Formula	Symmetry	Theory	Atomic volume [Å^3/atom]
In<sub>4</sub>PAs<sub>3</sub>	Cm	DFT (LDA)	27.0